Simulation summary

With r2SCAN+rVV10, we obtain for CaCO3(21-34) [R-3c]/SiC(110) [F-43m] a separation work of 1.11 J m⁻², a shortest nearest-neighbor distance across the interface of 1.75 Å and an interface dipole potential of -1.19 eV.
With r2SCAN+rVV10 with HSE06 band edges, we obtain for a MgO(100) [Fm-3m]/CaMg2Sb2(10-11) [P-3m1] heterostructure a VBO (MgO − CaMg2Sb2) of -2.92 eV and a CBO (MgO − CaMg2Sb2) of 2.60 eV.
Calculations on a film of YIr2(110) [Fd-3m] on InGaSb2(100) [P-4m2] [zincblende (110)] with r2SCAN+rVV10 with HSE06 band edges (remark: this method failed a lab check: a barrier's change between two metals on one substrate) yield an n-type barrier height of 0.110 eV and a p-type barrier height of 0.00199 eV.
With r2SCAN+rVV10 with HSE06 band edges, we obtain for the LaOI/BiOI vdW heterojunction (remark: this method failed a lab check: barrier for holes) a VBO (BiOI − LaOI) of 0.194 eV.
Calculations on CaSnO3(001) covered by Sn(100) with r2SCAN+rVV10 yield an interfacial distance of 2.00 Å.
With r2SCAN+rVV10, we obtain for Pd(100) [Fm-3m]/YMg(100) [Pm-3m] a separation work of 4.54 J m⁻², a shortest nearest-neighbor distance across the interface of 2.74 Å and a Φ(Pd) − Φ(YMg) of 2.20 eV.
With r2SCAN+rVV10, we obtain for V3B2(100) [P4/mbm]/Ba2ZnO3(001) [C2/c] a shortest nearest-neighbor distance across the interface of 1.92 Å and an interface dipole potential of 2.45 eV.
With HSE06 with spin–orbit coupling, we obtain for the Ga0.6875In0.3125As/In0.0625Al0.9375As0.1875P0.8125 interface on a (001) GaAs substrate a CBO (In0.0625Al0.9375As0.1875P0.8125 − Ga0.6875In0.3125As) of 0.121 eV, a VBO (Ga0.6875In0.3125As − In0.0625Al0.9375As0.1875P0.8125) of 0.904 eV, a calculated Eg(In0.3125Ga0.6875As) of 0.878 eV and a calculated Eg(In0.0625Al0.9375As0.1875P0.8125) of 1.90 eV.